DFT results

According to r²SCAN, Ti8C3N2 in C2/m has a total magnetic moment per atom of 0.00 μB/atom.

According to r2SCAN+rVV10, MgCoSe3 in C2/m has a calculated minimum direct band gap of 0.44 eV.